Simulation summary

| Compound | System | Theory | Remark | Oxygen-17 quadrupolar coupling C_Q [MHz] |
|---|---|---|---|---|
| amorphous InGaZnO<sub>4</sub> with a low mass density of 5.24 g cm⁻³ | O atom (bonded to 1 In and 2 Ga at 1.82 to 2.26 Å), defect-free, quenched sample 6 | LAK on r²SCAN geometries | such values missed their lab check; a learned potential made the glass | 5.30 |